Ag2Si4BiAs5 (space group P1) was studied in DFT (r2SCAN), where its energy relative to the composition-weighted average of AgSi2As3 and AgSi2Bi3 in their Cc forms equals 21.12 meV/atom.